gadolinium telluride GdTe3, I_Te defect (6-fold site) in a sheet, 1 in 24 by HSE06 (remark: doubtful) => spin polarisation of the electronic states near the Fermi level 2.60 %
IrCoPbO6 in P312, neutral Co interstitial, 27-atom cell by vdW-DF2 => spin polarisation of the electronic states near the Fermi level -2.68 %, total spin moment per cell 2.955 μ_B, maximum spin magnetic moment on a single atom 0.477 μ_B
rock salt NpTe(1 1 0) surface, 10.8 Å film by PBEsol => spin polarisation of the electronic states near the Fermi level 93.35 %, maximum spin magnetic moment on a single atom 4.053 μ_B
barium manganese iridium arsenide BaMnIrAs2 in I-4m2, (1 0 0) face, 3.9 Å film by PBEsol (remark: not the ground state; doubtful) => spin polarisation of the electronic states near the Fermi level -34.76 %
ytterbium cobalt nickel silicide YbCoNiSi2 in F222 by TM (remark: 4f moments left out) => spin polarisation of the electronic states near the Fermi level 14.12 %, maximum spin magnetic moment on a single atom 0.372 μ_B
Heusler NbCo2Al by GAM (remark: doubtful: the average over energy may be far from the value at the Fermi level itself, and can even change the other way) => spin polarisation of the electronic states near the Fermi level 34.36 %
MgAgAs-type ErPdSb, Ir_Pd defect, 1 in 8 by PBEsol => spin polarisation of the electronic states near the Fermi level -79.50 %, total spin moment per cell 22.23 μ_B, maximum spin magnetic moment on a single atom 2.655 μ_B
Heusler MnPd2In(1 1 0) surface, 8.9 Å film by HSE06 (remark: doubtful) => spin polarisation of the electronic states near the Fermi level -11.47 %
Mn-Au-Sn compound MnAu2Sn6 in Immm, (0 0 1) face, 14.3 Å film by PBEsol => spin polarisation of the electronic states near the Fermi level -27.41 %, maximum spin magnetic moment on a single atom 2.518 μ_B
Mn-Pt compound MnPt3 in P63/mmc, (0001) face, 6.7 Å film by GAM (remark: doubtful) => spin polarisation of the electronic states near the Fermi level -8.48 %
Ti-Fe-Al compound TiFe2Al in P4/mmm, Cd_Al defect, 25% Cd by LDA (remark: doubtful: the average over energy may be far from the value at the Fermi level itself, and can even change the other way) => spin polarisation of the electronic states near the Fermi level -45.89 %
Hf-Mn-Ir compound HfMnIr2 in Fm-3m by vdW-DF2 => spin polarisation of the electronic states near the Fermi level -23.25 %, maximum spin magnetic moment on a single atom 3.729 μ_B
Eu-Hg-Pb compound EuHgPb in P63mc, (10-10) face, 17.2 Å film by HSEsol => spin polarisation of the electronic states near the Fermi level 33.48 %, maximum spin magnetic moment on a single atom 7.053 μ_B
gadolinium telluride GdTe2 in P4/nmm by HSE06 => spin polarisation of the electronic states near the Fermi level 13.09 %, maximum spin magnetic moment on a single atom 7.090 μ_B
Pt-Ni-Cu compound Pt2NiCu3 in C2/m, Fe_Pt defect, 1 in 12 by r2SCAN (remark: doubtful: the run may have ended in a false, metastable or unconverged electronic or spin state) => spin polarisation of the electronic states near the Fermi level -8.37 %, total spin moment per cell 3.707 μ_B
cesium uranium bromide Cs2UBr6 in Fm-3m, (1 1 1) face, 19.1 Å film by PBEsol (remark: doubtful) => spin polarisation of the electronic states near the Fermi level 100 %
Sc-Ti-In compound ScTi4In5 in P4/mmm, (1 1 0) face, 8.5 Å film by r2SCAN+D3(BJ) (remark: doubtful) => spin polarisation of the electronic states near the Fermi level 9.56 %, maximum spin magnetic moment on a single atom 1.085 μ_B
Mg2TiAu3 in P4/mmm, (110) surface, 8.9 Å film by HSE06 (remark: doubtful) => spin polarisation of the electronic states near the Fermi level 5.89 %
nickel arsenide Ni2As in Fm-3m, Fe_Ni defect, 1 in 16 by mBEEF (remark: doubtful) => spin polarisation of the electronic states near the Fermi level -8.32 %, total spin moment per cell 6.111 μ_B
barium calcium ruthenium oxide Ba2CaRuO6 in Fm-3m by HSE06 (remark: not the ground state) => spin polarisation of the electronic states near the Fermi level 100 %, maximum spin magnetic moment on a single atom 1.309 μ_B
copper oxide CuO in I4/m, Fe_Cu defect, 1 in 16 by r2SCAN => spin polarisation of the electronic states near the Fermi level -9.97 %, total spin moment per cell 5.507 μ_B, maximum spin magnetic moment on a single atom 3.762 μ_B
CeIrGe3 in I4mm, (100) surface, 4.4 Å film by PBEsol => spin polarisation of the electronic states near the Fermi level 46.06 %
L12 Ni3In by optB86b-vdW (remark: doubtful: the average over energy may be far from the value at the Fermi level itself, and can even change the other way) => spin polarisation of the electronic states near the Fermi level -26.99 %
zirconium iron antimonide Zr10FeSb5 in C2, Ti_Zr defect (6-fold site), 1 in 20 by HSE06 (remark: doubtful: the cells may be in different spin or electronic states, so their differences needn't come from the stated change) => spin polarisation of the electronic states near the Fermi level -5.43 %, total spin moment per cell 5.824 μ_B
Ta3Nb4Mn in P4/mmm, (110) surface, 6.8 Å film by HISS => spin polarisation of the electronic states near the Fermi level -5.06 %, maximum spin magnetic moment on a single atom 4.164 μ_B
Pd13Au3 in Amm2, Ni substituting for Pd (site 1 of 7), 1 in 26 by PBEsol (remark: doubtful) => spin polarisation of the electronic states near the Fermi level -17.38 %, total spin moment per cell 6.926 μ_B
europium nickel germanide EuNiGe3 in I4mm, (1 0 0) face, 4.3 Å film by HSE06 => spin polarisation of the electronic states near the Fermi level -8.87 %, maximum spin magnetic moment on a single atom 7.007 μ_B
Rh-Co compound Rh3Co in P63/mmc by r2SCAN => spin polarisation of the electronic states near the Fermi level -14.61 %, maximum spin magnetic moment on a single atom 2.268 μ_B
Ti-Rh-Co compound Ti4Rh3Co in P4/mmm by PBEsol (remark: doubtful) => spin polarisation of the electronic states near the Fermi level 4.81 %
potassium sodium nickel oxide KNa2NiO2 in I4/mmm by r2SCAN => spin polarisation of the electronic states near the Fermi level -100 %, maximum spin magnetic moment on a single atom 0.765 μ_B
tantalum tungsten vanadium sulfide Ta2WVS8 in P-6m2 by PBEsol => spin polarisation of the electronic states near the Fermi level -5.89 %, maximum spin magnetic moment on a single atom 0.967 μ_B
gadolinium nickel aluminum germanide GdNiAl4Ge2 in R-3m by HSE06 (remark: doubtful) => spin polarisation of the electronic states near the Fermi level 5.36 %